Crystal, Symmetry, Case, Theory, Remark, Result
La2RuAlO6, "P4/mmm, no. 123", under 4 GPa, HSE06, -, calculated bandgap energy 0.00 eV
ZrPb, Pnma, -, WC, -, calculated bandgap energy 0.00 eV
Cu2ZnSnSTe3, P1, -2.4% uniaxial strain along [001], PBEsol, doubtful, DOS within ~0.2 eV of EF 0.042 states/eV per atom
CuZn, "R-3m, no. 166", -, r²SCAN, -, DOS within ~0.2 eV of EF 0.259 states/eV per atom
Pt3S2Se4, "P-3m1, no. 164", -0.75% uniaxial strain parallel to [11-20], optB88-vdW, doubtful, DOS within ~0.2 eV of EF 0.159 states/eV per atom
Ni2Ag3, "P-3m1, no. 164", -, PBEsol, doubtful, DOS within ~0.2 eV of EF 0.966 states/eV per atom; DOS spin polarization near EF -37.02 %
Ag4CuNiIn2, Pmm2, -, vdW-DF-C09, -, cell volume per atom 16.5 Å3/atom
VS2, -, "2D sheet, +1% equibiaxial in-plane strain", PBE, -, average nearest-neighbor distance ⟨dNN⟩ 2.380 Å; geometric thickness (center to center of the outermost atoms) 2.976 Å; min. V–1NN distance 2.380 Å; longest center-to-vertex distance in the V coordination polyhedron 2.380 Å